[GGA-PBEsol] Au₈CuSn₂ (Immm, orthorhombic), point defect V_Au⁰ (10-fold site), 33-atom simulation cell, with respect to the elemental phases: formation energy = 0.7 eV
[r2SCAN+D3(BJ)] MgCdHg₃S₅ (R3m, rhombohedral): formation energy = -0.7 eV per atom
[GGA-PBEsol] (100) Ca₄FeO₅ surface (I4/m, tetragonal), 11.0 Å thick film: magnetic moment = 0.4 μB per atom
[r2SCAN+rVV10] TaTe₂H (R3m, rhombohedral), point defect V_H⁰, periodic cell with 28 atoms: calculated widest gap near the Fermi level = 0.467 eV, calculated gap between filled and empty levels = 0.039 eV
[r2SCAN+D3(BJ)] ZrSe₂Br₂ (P-1, triclinic), point defect Seᵢ⁰, periodic cell with 30 atoms: largest shift of a host atom = 1.658 Å
[HSE06+D3] PdSnS₄ (P2/m, monoclinic), sheet, number of layers: 2: ionization energy = 6.9 eV
[MACE-MPA-0+D3(BJ) (machine-learned potential)] CaY2O4 (Cmcm), Hf substituting for Y, 1 in 8: substitution energy = -0.1 eV
[r²SCAN] (100) Sr₂CdAs₂ surface (Cmc2₁, orthorhombic), 6.6 Å thick film: surface energy = 0.9 J/m²
[r2SCAN-L] delafossite copper indium oxide, point defect Re_In, 1 of 7 replaced (remark: doubtful: it includes the strain energy of another functional's geometry): substitution energy = 2.5 eV
[GGA-PBEsol] (110) Ru₂RhNi₂Al₅ surface (P4mm, tetragonal), 8.4 Å thick film: density of states within about 0.2 eV of the Fermi level = 0.621 states/eV per atom
[optPBE-vdW] (110) Ta₅WC₆ surface (C2/m, monoclinic), 8.9 Å thick film (remark: doubtful: it includes the strain energy of another functional's geometry): surface energy = 2.5 J/m²
[N12] (010) NbMo₄ surface (Fmmm, orthorhombic), 4.5 Å thick film: density of states within about 0.2 eV of the Fermi level = 0.942 states/eV per atom
[DSH] Li₅NBr₂ (Immm, orthorhombic), point defect Brᵢ⁰, periodic cell with 40 atoms (remark: doubtful): calculated widest gap near the Fermi level = 3.575 eV
[PBEsol+DMFT] MgVO₃ (Cmcm, orthorhombic): largest lasting moment of a d shell in the paramagnet = 1.012 μB, largest instantaneous moment of a d shell = 1.585 μB
[GGA-PBEsol] In4GaAs5 (R3m), (11-20) surface, 6.4 Å film: electron affinity = 4.6 eV
[PET-MAD-S 1.6 (machine-learned potential)] (110) MgZrZn₂ surface (Fm-3m, cubic), 6.9 Å thick film: surface energy = 1.3 J/m²
[vdW-DF] ZrIr₂Pt (P4/mmm, tetragonal), point defect V_Pt⁰, 32-atom simulation cell, with respect to the elemental phases (remark: doubtful: it includes the strain energy of another functional's geometry): formation energy = 2.7 eV
[PBEsol+DMFT] WMo₂O₆ (P4₂/mnm, tetragonal): largest lasting moment of a d shell in the paramagnet = 0.222 μB, largest instantaneous moment of a d shell = 1.662 μB, mass enhancement of the quasiparticles = 1.181
[MACE-MPA-0 (machine-learned potential)] ZrCoSi (P2₁/m, monoclinic): lowest optical phonon at the zone centre (negative if imaginary) = 98.01 cm⁻¹
[GAM] Ti2Ir2NiCuGa2 (P-4m2): density of states within about 0.4 eV of the Fermi level = 0.756 states/eV per atom
[r2SCAN+rVV10] Zn₃Al₂O₆ (R3m, rhombohedral), point defect Alᵢ⁰, 44-atom simulation cell, with respect to the elemental phases (remark: doubtful: it includes the strain energy of another functional's geometry): formation energy = 4.1 eV
[HSE] (101) Ag₇Cu₃ surface (P4/mmm, tetragonal), 8.4 Å thick film: work function = 4.1 eV
[GGA-PBEsol] Ge₅Si (P31m, trigonal), point defect P_Si, 1 of 6 replaced (remark: doubtful): substitution energy = 0.2 eV
[DFT-LDA] Ag₃AuS₂ (C2/c, monoclinic), point defect Oᵢ⁰, 24-atom simulation cell, with respect to the elemental phases (remark: doubtful: it includes the strain energy of another functional's geometry): formation energy = -0.9 eV
[HSE] YSc₂In₃N₆ (P4/mmm, tetragonal), point defect V_N⁰ (next to 6 In), periodic cell with 48 atoms: calculated gap between filled and empty levels = 0.000 eV
[HSE06+D3(BJ)] ZrBr2I2 (C2/c): calculated widest gap near the Fermi level = 2.850 eV, calculated gap between filled and empty levels = 2.850 eV
[SevenNet-l3i5 (machine-learned potential)] MgHgZn2Se3S (Cm): transverse speed of sound in a polycrystal = 1.839 km/s, elastic Debye temperature = 209.6 K
[r2SCAN+SOC] (10-10) Mg₃La₃PdAu₂ surface (P-62m, hexagonal), 13.4 Å thick film: work function = 2.9 eV
[HSE] La₅Pb₃S (P6₃/mcm, hexagonal), point defect Ga_Pb, 1 of 12 replaced: density of states within about 0.4 eV of the Fermi level = 0.485 states/eV per atom
[MS0] BaYB₁₂ (Fm-3m, cubic), point defect V_B⁰, 56-atom simulation cell, with respect to the elemental phases (remark: doubtful: it includes the strain energy of another functional's geometry): formation energy = 4.0 eV
[vdW-DF3-opt2] CaMgScIn (F-43m, cubic), point defect Cd_Mg, 1 of 8 replaced: density of states within about 0.4 eV of the Fermi level = 0.694 states/eV per atom
[GAM] CaPtSn (P31m, trigonal), point defect Cᵢ⁰, periodic cell with 27 atoms: density of states within about 0.4 eV of the Fermi level = 0.482 states/eV per atom